Simulation summary

LuMgTi4Co6 (space group I4/mmm, no. 139) was studied in PBEsol, where its magnetization M equals 0.0 Bohr magnetons per atom.
Co5Si (space group P2/m, no. 10) was studied in r2SCAN, where its magnetization M equals 1.4 Bohr magnetons per atom.
Ni5Ag (space group P4/mmm, no. 123) (fixed Ni5Cu cell) was studied in optB88-vdW, where its magnetization M equals 0.4 Bohr magnetons per atom.
Within SCAN, TiIrCoAl (space group F-43m, no. 216) is found to have a magnetization M of 0.2 Bohr magnetons per atom.
Within LDA, CdHgMn2Te4 (space group P3m1) (remark: not the ground state) is found to have a magnetization M of 1.2 Bohr magnetons per atom.
Within LDA, MnPt5 (space group P4/mmm, no. 123) (remark: not the ground state) is found to have a magnetization M of 0.6 Bohr magnetons per atom.
Within PBEsol+U, Gd2Co2Si3Ge3 (space group C2) is found to have a magnetization M of 1.4 Bohr magnetons per atom.
FePtAgNi5 (space group P4/mmm) was studied in LDA, where its magnetization M equals 0.7 Bohr magnetons per atom.